First-principles data

According to r2SCAN, WMnB (Pnma, #62) has a modulus of elasticity in shear of 203 GPa, a Young's modulus E of 500 GPa, a ν of 0.23, a theoretical density of 13 g/cm^3, an incompressibility K of 307 GPa and an elastic anisotropy (universal index) of 0.31.

According to r2SCAN+rVV10 shifted to the HSE06 gap, gold(II) sulfate (Pbca, #61) has a direct optical absorption onset E_onset at 1 μm⁻¹ of 3.12 eV, a calculated absorption edge offset above E_g of 0.00 eV, a direct optical absorption onset E_onset at 10 μm⁻¹ of 3.13 eV, a 589 nm absorption coefficient due to k-conserving transitions of 0.00 per μm and a limiting efficiency of a 0.5-micrometre-thick solar cell based on the direct absorption spectrum of 3.3 %.

At the r2SCAN+U shifted to the HSE06 gap level, Mg7NiO8 (P4/mmm, #123) shows a direct optical absorption onset E_onset at 1 μm⁻¹ of 5.53 eV, a calculated absorption edge offset above E_g of 0.20 eV, a direct optical absorption onset E_onset at 10 μm⁻¹ of 5.59 eV, a 589 nm absorption coefficient due to k-conserving transitions of 0.00 per μm and a limiting efficiency of a 0.5-micrometre-thick solar cell based on the direct absorption spectrum of 0.0 %.

At the r2SCAN+rVV10 shifted to the HSE06 gap level, Fr2TaAt6 (I4/mmm, #139) shows a calculated absorption edge offset above E_g of 1.21 eV, a direct optical absorption onset E_onset at 10 μm⁻¹ of 2.38 eV, a 589 nm absorption coefficient due to k-conserving transitions of 0.59 per μm and a limiting efficiency of a 0.5-micrometre-thick solar cell based on the direct absorption spectrum of 9.5 %.

At the r2SCAN level, Lu2Ni2In (Cmmm, #65) shows an In 5s electron count per atom (filled states) of 1.1, a mean energy of the filled indium 5s states measured from the Fermi level of -5.85 eV, an In 5p electron count per atom (filled states) of 2.3 and a mean energy of the filled indium 5p states measured from the Fermi level of -2.36 eV.

At the r2SCAN with spin–orbit coupling level, GeSi2Se6 (C2/c, #15) shows a valence-band spin splitting Δ_v of 0.00 meV, a VB spin-splitting coefficient α of 0.00 eV Å, a spin splitting Δ_CB of 0.00 meV and a spin-splitting parameter α of the conduction band of 0.00 eV Å.

According to r2SCAN, Pd2ZnAl (Fm-3m) has a Pd 4d electron count per atom (filled states) of 9.5, a mean energy of the filled palladium 4d states measured from the Fermi level of -3.74 eV, a Zn 3d electron count per atom (filled states) of 10, a mean energy of the filled zinc 3d states measured from the Fermi level of -7.70 eV, an Al 3p electron count per atom (filled states) of 2.5 and a mean energy of the filled aluminum 3p states measured from the Fermi level of -3.93 eV.

According to r2SCAN, ScBC (Immm, #71) has an interband contribution to ε_2 at 0.5 eV of 56, an interband contribution to ε_2 at 0.75 eV of 40, an interband contribution to ε_2 at 1 eV of 30, an interband contribution to ε_2 at 1.25 eV of 30, an interband contribution to ε_2 at 1.5 eV of 24 and an interband contribution to ε_2 at 2 eV of 18.